delafossite AgCoO₂ (R-3m, No. 166) / r2SCAN+U shifted to the HSE06 gap / direct-transition absorption onset at α = 1 × 10⁴ cm⁻¹: 3.53 eV / calculated absorption threshold measured from the band-gap energy: 0.79 eV / direct-transition absorption onset at α = 10 × 10⁴ cm⁻¹: 3.64 eV / direct contribution to the absorption coefficient at 589 nm: 0.00 per μm / ideal PCE at 0.5 μm absorber thickness (direct transitions only): 0.8 %
K2NiF4-type Cs2CdCl4 (I4/mmm) / r2SCAN+rVV10 shifted to the HSE06 gap / direct-transition absorption onset at α = 1 × 10⁴ cm⁻¹: 5.08 eV / calculated absorption threshold measured from the band-gap energy: 0.54 eV / direct-transition absorption onset at α = 10 × 10⁴ cm⁻¹: 5.56 eV / direct contribution to the absorption coefficient at 589 nm: 0.00 per μm / ideal PCE at 0.5 μm absorber thickness (direct transitions only): 0.0 %
orthorhombic C₃H₈MgN₂O₆ (P2₁2₁2₁, No. 19) / r2SCAN+rVV10 shifted to the HSE06 gap / direct-transition absorption onset at α = 1 × 10⁴ cm⁻¹: 6.93 eV / calculated absorption threshold measured from the band-gap energy: 0.11 eV / direct-transition absorption onset at α = 10 × 10⁴ cm⁻¹: 7.26 eV / direct contribution to the absorption coefficient at 589 nm: 0.00 per μm / ideal PCE at 0.5 μm absorber thickness (direct transitions only): 0.0 %
monoclinic Ca1 Np2 O8 Sr1 (P2/c, No. 13) / r2SCAN shifted to the HSE06 gap / direct-transition absorption onset at α = 1 × 10⁴ cm⁻¹: 3.07 eV / calculated absorption threshold measured from the band-gap energy: 0.04 eV / direct-transition absorption onset at α = 10 × 10⁴ cm⁻¹: 3.17 eV / direct contribution to the absorption coefficient at 589 nm: 0.00 per μm / ideal PCE at 0.5 μm absorber thickness (direct transitions only): 3.6 %
monoclinic C₂₀H₁₂CuN₂O₄ (C2/c, No. 15) / r2SCAN+rVV10 shifted to the HSE06 gap / direct-transition absorption onset at α = 1 × 10⁴ cm⁻¹: 3.44 eV / calculated absorption threshold measured from the band-gap energy: 0.00 eV / direct-transition absorption onset at α = 10 × 10⁴ cm⁻¹: 4.39 eV / direct contribution to the absorption coefficient at 589 nm: 0.00 per μm / ideal PCE at 0.5 μm absorber thickness (direct transitions only): 1.0 %
scotlandite (PbSO₃) / r2SCAN shifted to the HSE06 gap + spin-orbit coupling / direct-transition absorption onset at α = 1 × 10⁴ cm⁻¹: 3.86 eV / calculated absorption threshold measured from the band-gap energy: 0.00 eV / direct-transition absorption onset at α = 10 × 10⁴ cm⁻¹: 4.30 eV / direct contribution to the absorption coefficient at 589 nm: 0.00 per μm / ideal PCE at 0.5 μm absorber thickness (direct transitions only): 0.1 %
GdSeCl (Pmmn) / r2SCAN+rVV10 shifted to the HSE06 gap / direct-transition absorption onset at α = 1 × 10⁴ cm⁻¹: 3.38 eV / calculated absorption threshold measured from the band-gap energy: 0.07 eV / direct-transition absorption onset at α = 10 × 10⁴ cm⁻¹: 3.65 eV / direct contribution to the absorption coefficient at 589 nm: 0.00 per μm / ideal PCE at 0.5 μm absorber thickness (direct transitions only): 1.8 %
Gd2Si2O7 (C2/m) / r2SCAN shifted to the HSE06 gap / direct-transition absorption onset at α = 1 × 10⁴ cm⁻¹: 6.54 eV / calculated absorption threshold measured from the band-gap energy: 0.15 eV / direct-transition absorption onset at α = 10 × 10⁴ cm⁻¹: 6.77 eV / direct contribution to the absorption coefficient at 589 nm: 0.00 per μm / ideal PCE at 0.5 μm absorber thickness (direct transitions only): 0.0 %
K4VBr6 (R-3c) / r2SCAN+U+rVV10 shifted to the HSE06 gap / direct-transition absorption onset at α = 1 × 10⁴ cm⁻¹: 4.26 eV / calculated absorption threshold measured from the band-gap energy: 0.05 eV / direct-transition absorption onset at α = 10 × 10⁴ cm⁻¹: 5.78 eV / direct contribution to the absorption coefficient at 589 nm: 0.00 per μm / ideal PCE at 0.5 μm absorber thickness (direct transitions only): 0.0 %
Mg30ZnVO32 (P4/mmm) / r2SCAN+U shifted to the HSE06 gap / direct-transition absorption onset at α = 1 × 10⁴ cm⁻¹: 6.21 eV / calculated absorption threshold measured from the band-gap energy: 3.07 eV / direct-transition absorption onset at α = 10 × 10⁴ cm⁻¹: 6.69 eV / direct contribution to the absorption coefficient at 589 nm: 0.00 per μm / ideal PCE at 0.5 μm absorber thickness (direct transitions only): 0.0 %
monoclinic Cr2 O7 Rb2 (C2/c, No. 15) / r2SCAN shifted to the HSE06 gap / direct-transition absorption onset at α = 1 × 10⁴ cm⁻¹: 4.32 eV / calculated absorption threshold measured from the band-gap energy: 0.00 eV / direct-transition absorption onset at α = 10 × 10⁴ cm⁻¹: 4.38 eV / direct contribution to the absorption coefficient at 589 nm: 0.00 per μm / ideal PCE at 0.5 μm absorber thickness (direct transitions only): 0.0 %
monoclinic Br6 La1 Y1 (C2/m, No. 12) / r2SCAN+rVV10 shifted to the HSE06 gap / direct-transition absorption onset at α = 1 × 10⁴ cm⁻¹: 4.72 eV / calculated absorption threshold measured from the band-gap energy: 0.22 eV / direct-transition absorption onset at α = 10 × 10⁴ cm⁻¹: 4.95 eV / direct contribution to the absorption coefficient at 589 nm: 0.00 per μm / ideal PCE at 0.5 μm absorber thickness (direct transitions only): 0.0 %
tetragonal CsPb₂Br₅ / r2SCAN+rVV10 shifted to the HSE06 gap / direct-transition absorption onset at α = 1 × 10⁴ cm⁻¹: 4.19 eV / calculated absorption threshold measured from the band-gap energy: 0.32 eV / direct-transition absorption onset at α = 10 × 10⁴ cm⁻¹: 4.38 eV / direct contribution to the absorption coefficient at 589 nm: 0.00 per μm / ideal PCE at 0.5 μm absorber thickness (direct transitions only): 0.0 %
monoclinic Bi2 Ge1 O5 (Cm, No. 8) / r2SCAN shifted to the HSE06 gap + spin-orbit coupling / direct-transition absorption onset at α = 1 × 10⁴ cm⁻¹: 3.10 eV / calculated absorption threshold measured from the band-gap energy: 0.40 eV / direct-transition absorption onset at α = 10 × 10⁴ cm⁻¹: 3.88 eV / direct contribution to the absorption coefficient at 589 nm: 0.00 per μm / ideal PCE at 0.5 μm absorber thickness (direct transitions only): 2.9 %
rhombohedral F6 Re1 Sr1 (R-3, No. 148) / r2SCAN shifted to the HSE06 gap / direct-transition absorption onset at α = 1 × 10⁴ cm⁻¹: 4.28 eV / calculated absorption threshold measured from the band-gap energy: 0.03 eV / direct-transition absorption onset at α = 10 × 10⁴ cm⁻¹: 8.44 eV / direct contribution to the absorption coefficient at 589 nm: 0.00 per μm / ideal PCE at 0.5 μm absorber thickness (direct transitions only): 0.0 %
FeIn3Ti2O10 (P21) / r2SCAN+U shifted to the HSE06 gap / direct-transition absorption onset at α = 1 × 10⁴ cm⁻¹: 3.85 eV / calculated absorption threshold measured from the band-gap energy: 0.28 eV / direct-transition absorption onset at α = 10 × 10⁴ cm⁻¹: 4.30 eV / direct contribution to the absorption coefficient at 589 nm: 0.00 per μm / ideal PCE at 0.5 μm absorber thickness (direct transitions only): 0.2 %
tetragonal Co1 Cr1 Ga1 O4 (P4₁22, No. 91) / r2SCAN+U shifted to the HSE06 gap / direct-transition absorption onset at α = 1 × 10⁴ cm⁻¹: 4.37 eV / calculated absorption threshold measured from the band-gap energy: 0.24 eV / direct-transition absorption onset at α = 10 × 10⁴ cm⁻¹: 4.59 eV / direct contribution to the absorption coefficient at 589 nm: 0.00 per μm / ideal PCE at 0.5 μm absorber thickness (direct transitions only): 0.0 %
monoclinic Ca2 Co1 F6 (P2₁/c, No. 14) / r2SCAN+U shifted to the HSE06 gap / direct-transition absorption onset at α = 1 × 10⁴ cm⁻¹: 7.68 eV / calculated absorption threshold measured from the band-gap energy: 2.62 eV / direct-transition absorption onset at α = 10 × 10⁴ cm⁻¹: 8.98 eV / direct contribution to the absorption coefficient at 589 nm: 0.00 per μm / ideal PCE at 0.5 μm absorber thickness (direct transitions only): 0.0 %
Sr2MgWO6 (P21/c) / r2SCAN shifted to the HSE06 gap / direct-transition absorption onset at α = 1 × 10⁴ cm⁻¹: 4.73 eV / calculated absorption threshold measured from the band-gap energy: 0.24 eV / direct-transition absorption onset at α = 10 × 10⁴ cm⁻¹: 5.07 eV / direct contribution to the absorption coefficient at 589 nm: 0.00 per μm / ideal PCE at 0.5 μm absorber thickness (direct transitions only): 0.0 %
Rb3HIBr (C2/m) / r2SCAN+rVV10 shifted to the HSE06 gap / direct-transition absorption onset at α = 1 × 10⁴ cm⁻¹: 3.97 eV / calculated absorption threshold measured from the band-gap energy: 0.45 eV / direct-transition absorption onset at α = 10 × 10⁴ cm⁻¹: 4.90 eV / direct contribution to the absorption coefficient at 589 nm: 0.00 per μm / ideal PCE at 0.5 μm absorber thickness (direct transitions only): 0.0 %
orthorhombic Al1 Br5 Na2 (Cmcm, No. 63) / r2SCAN+rVV10 shifted to the HSE06 gap / direct-transition absorption onset at α = 1 × 10⁴ cm⁻¹: 4.43 eV / calculated absorption threshold measured from the band-gap energy: 0.31 eV / direct-transition absorption onset at α = 10 × 10⁴ cm⁻¹: 4.85 eV / direct contribution to the absorption coefficient at 589 nm: 0.00 per μm / ideal PCE at 0.5 μm absorber thickness (direct transitions only): 0.0 %
Rb2SrPa2O7 (I4/mmm) / r2SCAN shifted to the HSE06 gap / direct-transition absorption onset at α = 1 × 10⁴ cm⁻¹: 5.46 eV / calculated absorption threshold measured from the band-gap energy: 0.33 eV / direct-transition absorption onset at α = 10 × 10⁴ cm⁻¹: 6.03 eV / direct contribution to the absorption coefficient at 589 nm: 0.00 per μm / ideal PCE at 0.5 μm absorber thickness (direct transitions only): 0.0 %
hexagonal F2 Ho2 O1 Se1 (P6₃/m, No. 176) / r2SCAN shifted to the HSE06 gap (remark: 4f levels left out) / direct-transition absorption onset at α = 1 × 10⁴ cm⁻¹: 4.19 eV / calculated absorption threshold measured from the band-gap energy: 0.32 eV / direct-transition absorption onset at α = 10 × 10⁴ cm⁻¹: 4.36 eV / direct contribution to the absorption coefficient at 589 nm: 0.00 per μm / ideal PCE at 0.5 μm absorber thickness (direct transitions only): 0.0 %
triclinic Co1 Ge2 Mg1 O6 (P-1, No. 2) / r2SCAN+U shifted to the HSE06 gap / direct-transition absorption onset at α = 1 × 10⁴ cm⁻¹: 4.23 eV / calculated absorption threshold measured from the band-gap energy: 0.97 eV / direct-transition absorption onset at α = 10 × 10⁴ cm⁻¹: 5.15 eV / direct contribution to the absorption coefficient at 589 nm: 0.00 per μm / ideal PCE at 0.5 μm absorber thickness (direct transitions only): 0.2 %
YAuO3 (P21/m) / r2SCAN shifted to the HSE06 gap / direct-transition absorption onset at α = 1 × 10⁴ cm⁻¹: 3.06 eV / calculated absorption threshold measured from the band-gap energy: 0.40 eV / direct-transition absorption onset at α = 10 × 10⁴ cm⁻¹: 3.69 eV / direct contribution to the absorption coefficient at 589 nm: 0.00 per μm / ideal PCE at 0.5 μm absorber thickness (direct transitions only): 4.0 %
monoclinic As4 Ba3 H2 O14 (C2/c, No. 15) / r2SCAN shifted to the HSE06 gap / direct-transition absorption onset at α = 1 × 10⁴ cm⁻¹: 6.07 eV / calculated absorption threshold measured from the band-gap energy: 0.42 eV / direct-transition absorption onset at α = 10 × 10⁴ cm⁻¹: 6.66 eV / direct contribution to the absorption coefficient at 589 nm: 0.00 per μm / ideal PCE at 0.5 μm absorber thickness (direct transitions only): 0.0 %
ZnAl2Se3S (P1) / r2SCAN shifted to the HSE06 gap / direct-transition absorption onset at α = 1 × 10⁴ cm⁻¹: 3.54 eV / calculated absorption threshold measured from the band-gap energy: 0.10 eV / direct-transition absorption onset at α = 10 × 10⁴ cm⁻¹: 4.37 eV / direct contribution to the absorption coefficient at 589 nm: 0.00 per μm / ideal PCE at 0.5 μm absorber thickness (direct transitions only): 1.1 %
rhombohedral Ag2 Bi1 Cl6 K1 (R3, No. 146) / r2SCAN+rVV10 shifted to the HSE06 gap / direct-transition absorption onset at α = 1 × 10⁴ cm⁻¹: 4.12 eV / calculated absorption threshold measured from the band-gap energy: 0.17 eV / direct-transition absorption onset at α = 10 × 10⁴ cm⁻¹: 4.53 eV / direct contribution to the absorption coefficient at 589 nm: 0.00 per μm / ideal PCE at 0.5 μm absorber thickness (direct transitions only): 0.0 %
orthorhombic O6 V1 Y3 (Cmc2₁, No. 36) / r2SCAN+U shifted to the HSE06 gap / direct-transition absorption onset at α = 1 × 10⁴ cm⁻¹: 3.19 eV / calculated absorption threshold measured from the band-gap energy: 0.01 eV / direct-transition absorption onset at α = 10 × 10⁴ cm⁻¹: 5.27 eV / direct contribution to the absorption coefficient at 589 nm: 0.00 per μm / ideal PCE at 0.5 μm absorber thickness (direct transitions only): 1.5 %
rhombohedral Cd1 Mg1 S2 (R3m, No. 160) / r2SCAN shifted to the HSE06 gap / direct-transition absorption onset at α = 1 × 10⁴ cm⁻¹: 2.98 eV / calculated absorption threshold measured from the band-gap energy: 0.03 eV / direct-transition absorption onset at α = 10 × 10⁴ cm⁻¹: 4.05 eV / direct contribution to the absorption coefficient at 589 nm: 0.00 per μm / ideal PCE at 0.5 μm absorber thickness (direct transitions only): 4.7 %
triclinic C₂₈H₂₂Cd₃O₂₀P₄ (P-1, No. 2) / r2SCAN+rVV10 shifted to the HSE06 gap / direct-transition absorption onset at α = 1 × 10⁴ cm⁻¹: 4.49 eV / calculated absorption threshold measured from the band-gap energy: 0.00 eV / direct-transition absorption onset at α = 10 × 10⁴ cm⁻¹: 4.59 eV / direct contribution to the absorption coefficient at 589 nm: 0.00 per μm / ideal PCE at 0.5 μm absorber thickness (direct transitions only): 0.0 %
monoclinic Ca1 N2 Si1 (P2₁/c, No. 14) / r2SCAN shifted to the HSE06 gap / direct-transition absorption onset at α = 1 × 10⁴ cm⁻¹: 5.38 eV / calculated absorption threshold measured from the band-gap energy: 0.31 eV / direct-transition absorption onset at α = 10 × 10⁴ cm⁻¹: 5.68 eV / direct contribution to the absorption coefficient at 589 nm: 0.00 per μm / ideal PCE at 0.5 μm absorber thickness (direct transitions only): 0.0 %